At the r2SCAN, for one domain at 0 K level, Na3VO4 (Pmn21) shows an absolute c-axis piezoelectric strain coefficient d_33 of 22.1 pC/N.
According to HSE06, CsTlMoO4 (No. 82) has a theoretical band gap of 4.2 eV.
According to r2SCAN+rVV10, 36H-SiC (No. 156) has a theoretical Kane energy at the minimum direct band gap of 0.00 eV.
According to r2SCAN, Ho2MgTiO6 (No. 4) has a static relative permittivity of 46.
At the r2SCAN level, Tm2AlGe2 (No. 127) shows a ρ of 8.44 g/cc, a signed distance to the hull of all other phases (positive above) of 20 meV per atom and a DOS at the Fermi level of 0.31 per eV per atom.
At the HSE06 level, SbBr3 (No. 159) shows a theoretical minimum direct band gap of 3.24 eV.
According to r2SCAN, Nb3Hg (No. 223) has a ρ of 10.82 g/cc and a DOS at the Fermi level of 1.482 per eV per atom.
According to phonons alone in r2SCAN, at 300 K, Zr2B2S (No. 187) has an electron MFP at 300 K of 23.6 nm.
At the r2SCAN level, SrCuSb (No. 194) shows a ρ of 5.79 g/cc, a signed distance to the hull of all other phases (positive above) of -55 meV per atom and an energy of cohesion of 3.58 eV atom⁻¹.
According to r2SCAN+rVV10, NaSc4Se5 (No. 194) has a total magnetic moment per atom of 0.0 μ_B/atom.
According to r2SCAN, Ni4PtGaP (No. 123) has a formation energy from the elements of -0.5 eV atom⁻¹.
According to r2SCAN+rVV10, TlAu(SeO4)2 (No. 12) has a Brillouin figure (n⁷p²/ρv)_max of 1745.2 10⁻⁹ m² s/kg, a pressure coefficient of the mean refractive index of 42.97 10⁻³ per GPa, a maximum stress-optic constant C of 32.49 per TPa and a highest AO figure of merit for longitudinal acoustic waves of 160.3 10⁻¹⁵ s³/kg.
At the r2SCAN level, defect chalcopyrite HgGa2S4 (I-4) (remark: without LO-TO splitting) shows a top zone-centre optical mode of 363 cm-1.
According to r2SCAN+rVV10, Zr3O (R-3c) has a theoretical band gap of 0.0 eV.
At the r2SCAN level, Pd2InSn (No. 225) shows a volume per atom of 18 A^3/atom.
At the r2SCAN level, BaMg3Cd2 (No. 191) shows a hyperbolic window width ΔE of 0.00 eV, a C*_ab of 2, a L* of 86, a CIELAB a* of 0.00, a b* value of 2 and a lowest principal plasma energy of 4.58 eV.